Stillinger-Weber (force field) gives Zn2HgSTe2 [P3m1] a polycrystalline shear modulus in the Voigt-Reuss-Hill approximation of 22.57 GPa, a Hill Young's modulus EH of 60.91 GPa, an elastic stiffness constant C11 of 103.6 GPa, an elastic stiffness constant C12 of 56.41 GPa, an elastic stiffness constant C13 of 47.65 GPa and an elastic stiffness constant C33 of 98.28 GPa.

rev-vdW-DF2 predicts that arsenic mononitride [Cmc21] has a polycrystalline shear modulus in the Voigt-Reuss-Hill approximation of 33.35 GPa, a Hill Young's modulus EH of 78.17 GPa, a VRH Poisson's ratio of 0.172, a longitudinal wave velocity of the polycrystalline aggregate of 4.116 km s⁻¹ and a shear sound speed (polycrystalline) of 2.591 km s⁻¹.

MACE-MPA-0 (machine-learned potential) predicts that YTiO2S [P4/mmm] has a polycrystalline shear modulus in the Voigt-Reuss-Hill approximation of 49.03 GPa, a Hill Young's modulus EH of 130.8 GPa, an elastic stiffness constant C11 of 273.7 GPa, an elastic stiffness constant C12 of 147.4 GPa, an elastic stiffness constant C13 of 61.64 GPa and an elastic stiffness constant C33 of 164.7 GPa.

DFT-PBE predicts that Ba2GdSbO6 [Fm-3m] has a polycrystalline shear modulus in the Voigt-Reuss-Hill approximation of 72.82 GPa, a Hill Young's modulus EH of 183.3 GPa, an elastic stiffness constant C11 of 248.2 GPa, an elastic stiffness constant C12 of 65.86 GPa, an elastic stiffness constant C44 of 62.62 GPa and a highest spin moment of any atom of 6.755 μB.

MACE-MPA-0 (machine-learned potential) gives SnTiO2S2 [Cmmm] a polycrystalline shear modulus in the Voigt-Reuss-Hill approximation of 46.99 GPa and a Hill Young's modulus EH of 118.9 GPa.

MACE-MPA-0 (machine-learned potential) predicts that CaPbPt3O8 [R3m] has a polycrystalline shear modulus in the Voigt-Reuss-Hill approximation of 28.92 GPa, a Hill Young's modulus EH of 79.58 GPa, an elastic stiffness constant C11 of 196.0 GPa, an elastic stiffness constant C12 of 112.6 GPa, an elastic stiffness constant C13 of 74.38 GPa and an elastic stiffness constant C33 of 111.4 GPa.

Experiment gives unstrained ZnSe (F-43m) a shear modulus of 29.1 GPa, a Young's modulus of 67 GPa (polycrystal, standard CVD) and a C44 of 44.1 GPa (298 K). Experiment gives unstrained ZnSe (cubic ZnS structure, F-43m) a C12 of 48.8 GPa. Experiment gives unstrained ZnSe (zinc blende, F-43m) a C11 of 87.2 GPa. PW91 gives ZnSe [F-43m] (on the lattice of ZnS) a polycrystalline shear modulus in the Voigt-Reuss-Hill approximation of 25.40 GPa, a Hill Young's modulus EH of 70.79 GPa, an elastic stiffness constant C11 of 129.6 GPa, an elastic stiffness constant C12 of 101.2 GPa and an elastic stiffness constant C44 of 37.49 GPa.

EAM (force field) gives PtPdNi2 [I4/mmm] a polycrystalline shear modulus in the Voigt-Reuss-Hill approximation of 55.71 GPa, a Hill Young's modulus EH of 152.9 GPa, an elastic stiffness constant C11 of 250.1 GPa, an elastic stiffness constant C12 of 166.5 GPa, an elastic stiffness constant C13 of 183.7 GPa and an elastic stiffness constant C33 of 229.8 GPa.

MACE-MPA-0 (machine-learned potential) predicts that BaSrNb2O6 [P4/mmm] has a polycrystalline shear modulus in the Voigt-Reuss-Hill approximation of 72.53 GPa, a Hill Young's modulus EH of 189.5 GPa, an elastic stiffness constant C11 of 310.0 GPa, an elastic stiffness constant C12 of 90.99 GPa, an elastic stiffness constant C13 of 88.88 GPa and an elastic stiffness constant C33 of 307.8 GPa.

EAM (force field) gives FeAuNi2 [R-3m] a polycrystalline shear modulus in the Voigt-Reuss-Hill approximation of 35.17 GPa, a Hill Young's modulus EH of 96.95 GPa, an elastic stiffness constant C11 of 190.2 GPa, an elastic stiffness constant C12 of 106.8 GPa, an elastic stiffness constant C13 of 94.70 GPa and an elastic stiffness constant C33 of 222.8 GPa.

MACE-MPA-0 (machine-learned potential) gives Mg2Sn2GeO8 [C2/m] a polycrystalline shear modulus in the Voigt-Reuss-Hill approximation of 36.51 GPa and a Hill Young's modulus EH of 96.88 GPa.

PET-MAD-S 1.6 (machine-learned potential) predicts that Ga4PAsSb2 [P3m1] has a polycrystalline shear modulus in the Voigt-Reuss-Hill approximation of 35.61 GPa, a Hill Young's modulus EH of 88.75 GPa, an elastic stiffness constant C11 of 107.3 GPa, an elastic stiffness constant C12 of 37.12 GPa, an elastic stiffness constant C13 of 25.64 GPa and an elastic stiffness constant C33 of 133.5 GPa.

PET-OMat-S (machine-learned potential) predicts that WNbAl6 [C2/m] has a polycrystalline shear modulus in the Voigt-Reuss-Hill approximation of 87.15 GPa and a Hill Young's modulus EH of 214.7 GPa.

DFT-PBE gives ScInAl2N4 [I-4] a polycrystalline shear modulus in the Voigt-Reuss-Hill approximation of 71.54 GPa, a Hill Young's modulus EH of 186.6 GPa, an elastic stiffness constant C11 of 223.7 GPa, an elastic stiffness constant C12 of 129.3 GPa and an elastic stiffness constant C13 of 133.0 GPa.

In the lab, Rh (Fm-3m) shows a shear modulus of 150 GPa (298 K), a Young's modulus of 378 GPa (fcc, 293 K, dynamic), a C11 of 413 GPa (fcc, 300 K), a C12 of 194 GPa (single crystal), a C44 of 184 GPa (fcc, 300 K) and a Poisson's ratio of 0.26 (fcc, 293 K). PET-OMat-S (machine-learned potential) gives metallic rhodium [Fm-3m] a polycrystalline shear modulus in the Voigt-Reuss-Hill approximation of 141.7 GPa, a Hill Young's modulus EH of 356.1 GPa, an elastic stiffness constant C11 of 389.1 GPa, an elastic stiffness constant C12 of 170.8 GPa, an elastic stiffness constant C44 of 168.8 GPa and a VRH Poisson's ratio of 0.256.

MACE-MPA-0 (machine-learned potential) predicts that Sr2RuNbO6 [P4/mmm] has a polycrystalline shear modulus in the Voigt-Reuss-Hill approximation of 64.62 GPa, a Hill Young's modulus EH of 169.9 GPa, an elastic stiffness constant C11 of 270.4 GPa, an elastic stiffness constant C12 of 101.5 GPa, an elastic stiffness constant C13 of 102.3 GPa and an elastic stiffness constant C33 of 228.8 GPa.